{"formula": "rhombohedral GaIn5N6", "sg": "R3", "xc": "SevenNet-l3i5 (machine-learned potential)", "heat of formation [eV per atom]": -0.03}
{"formula": "Sr3Mn2O8", "sg": "R-3m", "xc": "PET-OMat-S (machine-learned potential)", "remark": "without LO-TO splitting", "highest Γ-point phonon frequency [1/cm]": 843}
{"formula": "orthorhombic MnO6Sr2V", "sg": "Pmm2", "case": "using the Ba2MnVO6 cell parameters", "xc": "PBEsol", "total magnetic moment per atom [Bohr magnetons per atom]": 0.35}
{"formula": "monoclinic CdIn2Se2Te2", "sg": "C2", "case": "+1.5% axial strain in the [100] direction", "xc": "PBE", "hole effective mass m_h* harmonically averaged over directions [m_0]": 0.209, "strain energy [meV per atom]": 0.850, "longitudinal stress in uniaxial tension (+) or compression (−) [GPa]": 0.616}
{"formula": "orthorhombic As2Ga2In2PSb", "sg": "Pmm2", "xc": "PBEsol", "length of lattice vector a [Å]": 4.188, "lattice constant b [Å]": 8.392, "unit-cell edge length c [Å]": 5.939, "crystallographic density D_x [g/cc]": 5.344, "mean nearest-neighbor separation [Å]": 2.503, "distance from arsenic to the closest atom in its first coordination shell [Å]": 2.491}
{"formula": "trigonal GeSn", "sg": "P3m1", "case": "uniaxial strain ∥ [0001]: -3.6%, transverse dimensions constant", "xc": "PBEsol", "mean density of states in a window of roughly ±0.2 eV centred on E_F [states/eV per atom]": 0.116, "longitudinal stress in uniaxial tension (+) or compression (−) [GPa]": -4.166}
{"formula": "Ca2SnPCl3", "sg": "P4/mmm", "xc": "r2SCAN", "remark": "doubtful: the k-mesh, or the interpolation on it, may be too coarse", "mean density of states in a window of roughly ±0.2 eV centred on E_F [states/eV per atom]": 0.094}
{"formula": "orthorhombic Si2TaTi", "sg": "Cmmm", "xc": "BLYP", "remark": "doubtful", "mean density of states in a window of roughly ±0.2 eV centred on E_F [states/eV per atom]": 0.587}